{"compound": "free-standing (110) slab of monoclinic (P21/c) ZrO2 with 8 cation layers", "system": "1 O removed per 39 Å² of each surface, with 2 Cl added in place of each", "method": "one-shot HSE06 on r²SCAN+rVV10 orbitals and geometries", "remark": "not checked against measurements; the k-mesh can miss a band edge", "mean ionization potential (IP) of the top and bottom surfaces [eV]": 9.07, "mean of the top- and bottom-surface EAs [eV]": 4.12, "calculated bandgap (counting any surface states) [eV]": 4.96}
{"compound": "a free-standing (112) film of 8 cation layers cut from tetragonal (P42/nmc) HfO2", "system": "indexed on a 3.6 × 3.6 × 5.2 Å cell, with 2 × (O replaced by 2 F) on each face per 36 Å² cell", "method": "one-shot HSE06 on r²SCAN+rVV10 orbitals and geometries", "remark": "this method missed its lab check; it may have no barrier to the lower form; only metastable; the k-mesh can miss a band edge", "bulk-based ionization potential (IP) of the surface with higher E_vac [eV]": 10.27, "depth of the bulk valence band maximum below the lower of the two surface vacuum levels [eV]": 10.24}
{"compound": "polar o-phase (Pca21) Hf0.5Zr0.5O2 (100) film with 2 layers of metal ions and vacuum on both sides", "system": "[001] polar axis, Hf and Zr on alternating atomic planes, H2O adsorbed on both surfaces at 2 per 26 Å² each", "method": "one-shot HSE06 on r²SCAN+rVV10 orbitals and geometries", "remark": "not checked against measurements; sensitive to the arrangement of H; the k-mesh can miss a band edge", "ionisation energy E_I on the P+ side [eV]": 7.05, "ionization energy of the negative polar surface [eV]": 7.22, "EA (positive polar face) [eV]": 0.95, "depth of the conduction band minimum below the vacuum level of the negative polar face [eV]": 1.12, "calculated bandgap (counting any surface states) [eV]": 6.10}